First-principles data

an O vacancy with added H near the interface of amorphous SiO2 on amorphous InGaZnO4 (model 2), 3.2 Å into the amorphous InGaZnO4 from interface 1 / DFT-HSE06 (remark: one site in one model; the defect moves or rebonds away from this site; an unsure charge correction; a lower structure may be missing; the passivant doesn't stay bonded at the defect; includes a wider rearrangement of the stack; not checked against measurements) / binding energy (positive if bound) relative to interstitial H 5.0 Å into the amorphous InGaZnO4, Fermi level at the VBM of amorphous InGaZnO4: -0.01 eV / E_bind (> 0 if bound) relative to interstitial H 5.0 Å into amorphous InGaZnO4, E_F at mid-gap (a-InGaZnO4): -0.01 eV / binding energy (positive if bound) relative to interstitial H 5.0 Å into the amorphous InGaZnO4, Fermi level at the CBM of amorphous InGaZnO4: -0.01 eV